First-principles data

When B2CS in R3m is calculated with r2SCAN+rVV10, the formation energy is -0.1 eV/atom.
When CuCdAlTe3 in Cm is calculated with HSE06, the calculated least direct gap is 1.51 eV and the calculated band gap with spin-orbit coupling is 1.35 eV.
When chalcopyrite AlCuTe2 (elements: metals) is calculated with r2SCAN+rVV10, the energy of the cheapest swap of two unlike atoms is 0.98 eV.
When the (001) surface of TaSi in P4/nmm is calculated with r2SCAN, the work function is 4.7 eV.
We ran r2SCAN on the (0 0 1) face of Ca4LaO10B3 in Cm and found that its surface energy is 1.0 J/m2.
When the calcium niobium oxide CaNb2O6 in C2/m is calculated with HSE06, the calculated least direct gap is 5.27 eV.
When Cu20O40NAs7 in P1 is calculated with r2SCAN+U, the formation energy is -1.0 eV/atom.
When the (1 1 0) face of mercury gallium aluminum oxide HgGaAlO4 in Imma is calculated with r2SCAN (remark: on (110), with the saddle 0.71 eV below the gas), the barrier to splitting gaseous H2O in the try's functional is 0.00 eV.
We ran HSE06 on the rubidium barium phosphide RbBaP in Pnma and found that its magnetic moment is 0.0 μB/atom.
We ran QSGW on ZnNa2GeO4 in Pc and found that its calculated band gap is 7.4 eV.
We ran r2SCAN on the thallium scandium telluride TlScTe2 in R-3m and found that its volume is 32 Å³/atom.
We ran r2SCAN on CuV2O6 in P-1 and found that its calculated least direct gap is 1.72 eV.
We ran RPA, on RPBE's structures on the (1 1 1) face of Co in Fm-3m (sites: 1) and found that its adsorption energy of F in the RPA is -0.10 eV.
When the (10-10) face of ruthenium iridium oxide Ru2IrO6 in P321 is calculated with r2SCAN, the work function is 5.5 eV.
When Sr2Ga2F10·H2O in Cmce is calculated with r2SCAN, the electronic permittivity by r2SCAN is 2.21.
We ran HSE06 on AlPO4 in P2_1 and found that its calculated least direct gap is 7.54 eV.